With r2SCAN, we obtain for a Mn-on-Ti substitution in NbO6Sr2Ti [P4/mmm] (1 out of 4) (remark: doubtful: the cell's symmetry or starting geometry may have kept it from a lower structure) a substitution energy of 3.2 eV.